With rev-vdW-DF2, we obtain for the reaction Rh(CH2CHCHCH2)(Cp)* → Rh(CH2CHCCH2)(Cp)* + H* on Rh(211) precovered with 11.2 H per nm² (lateral cell area: 1.78 nm²) (remark: this method missed its lab check on clean surfaces' barriers) an energy barrier for the surface reaction from the adsorbed initial state of 0.56 eV and an apparent activation barrier, referenced to the gas-phase reactant of -2.28 eV.
Calculations on C54 TiSi2(001) with one adsorbed N atom per cell (157 Å² surface cell, with a the shortest axis and c the longest) with PBEsol + Boltzmann transport (remark: the same calculation in r2SCAN missed its lab check on pure metals; the bare face reconstructs in this cell) yield a diffuse scattering fraction 1 - p (0 for specular scattering) of 0.377, a (ρ_film − ρ_0)·t/2 for a thick film with two identical surfaces, averaged over current directions of 6.21 μΩ cm nm, a Δρ·d per surface, thick-film limit, I ∥ [100] of 5.99 μΩ cm nm, a Δρ·d per surface, thick-film limit, I ∥ [010] of 6.44 μΩ cm nm, a diffuse electron scattering cross section per defect of 20.5 Å² and an increase in ρt over the clean surface, normalized to 1 defect per nm² of 3.39 μΩ cm nm.